We ran DFT-r2SCAN on the magnesium–carbon complex (Mg_B–C_N) in hexagonal boron nitride (using measured cell parameters, net charge 0) (remark: such values missed their lab check, which had only other elements) and found that its initial-state B 1s binding-energy shift from the perfect crystal (one atom 3.3 Å from the defect's centre) is 0.69 eV and its initial-state B 1s binding-energy shift from the perfect crystal (mean over 2 atoms 3.6 Å from the defect's centre) is 0.69 eV.